First-principles data

Compound & Case & Theory & Work function φ [eV] \\
\hline
Nb$_2$SeTe$_3$ & atomically thin sheet, +1.6% uniaxial strain along a shortest lattice vector, other dimensions held & PW91 & 5.16 \\